DFT results

## TaIrSi2 (Pmn21), (100) surface, 8.3 Å film
DFT-PBEsol results
density of states within about 0.2 eV of the Fermi level: 0.573 states/eV per atom

## Ge1 Hf1 O8 Ti1 Zr1 (C2), neutral oxygen vacancy ($\mathrm{V_{O}}$) (next to 1 Ti), 24-site supercell, all Δμ = 0 relative to the elemental phases
MACE-MPA-0 (machine-learned potential) results
formation energy: 5.1 eV

## Al2PAs (R3m), (11-20) surface, 17.9 Å film
DFT-HSE06 results
calculated band gap: 1.7 eV

## Mg1 Se2 Sr1 (R$\bar{3}$m), substitutional bromine impurity at the selenium site ($\mathrm{Br_{Se}}$), -1.5% (0001) biaxial strain ({111} of the parent cubic lattice), 25% Br-doped
DFT-PBEsol results
lattice constant a: 4.063 Å
lattice constant c: 22.84 Å
mean distance from the doped site to its 6 nearest neighbours: 3.477 Å
change in volume per atom: 11.97 %

## S1 Se1 Sn1 (P$\bar{3}$m1), substitutional tantalum impurity at the tin site ($\mathrm{Ta_{Sn}}$), x_Ta = 25%
WC results
remark: doubtful
net spin moment of the cell: 0.488 μB
largest spin moment on one atom: 0.285 μB

## ordered InP$_{0.5}$Sb$_{0.5}$(11$\bar{2}$0) slab (R$\bar{3}$m), 4.0 Å thick
DFT-r2SCAN results
work function: 4.8 eV

## calcium bromide, neutral bromine vacancy ($\mathrm{V_{Br}}$) in a sheet, supercell of 36 atoms
DFT-HSE06 results
calculated widest gap near the Fermi level: 3.979 eV
calculated gap between filled and empty levels: 1.700 eV
net spin moment of the cell: 1 μB
largest spin moment on one atom: 0.090 μB

## Ir1 Si2(111) slab (Fm$\bar{3}$m), 13.1 Å thick
DFT-r2SCAN results
work function: 5.1 eV

## KTiPBr (R3m)
DFT (LDA) results
net magnetic moment: 0.2 μB per atom

## Ga2 N1 P1(11$\bar{2}$0) slab (R3m), 7.1 Å thick
PBE+D3(BJ) results
ionization potential: 5.3 eV

## zirconium disulfide(001) slab (P2$_{1}$/c), 6.2 Å thick
PET-MAD-S 1.6+D3(BJ) (machine-learned potential) results
surface energy: 0.8 J/m²

## ordered PtGe$_{0.5}$Si$_{0.5}$(010) slab (P2$_{1}$/m), 5.5 Å thick
DFT-PBE results
work function: 4.7 eV